At the r2SCAN with a full core hole level, an O atom (neighbours Zn at 1.97 Å (which has 4 O), In at 2.07 Å (6 O), In at 2.14 Å (5 O)) in amorphous InGaZnO4 of low density (5.24 g/cm³) (defect-free, quenched sample 3, 1 eV broadening, energy scale calibrated to ZnO's measured peak) (remark: not checked against measurements; a learned potential made the glass) shows a maximum cross-section σ_max of the 1st of 5 O K-edge absorption peaks of 0.84 Mb, an oxygen K-edge photoabsorption cross section at peak 2 of 5 of 0.87 Mb, a σ_abs at the 3rd of 5 O K-edge peaks of 0.46 Mb, an O K-edge NEXAFS peak height (absolute cross section, 4th of 5 peaks) of 0.49 Mb and an O K-edge NEXAFS peak height (absolute cross section, 5th of 5 peaks) of 0.38 Mb.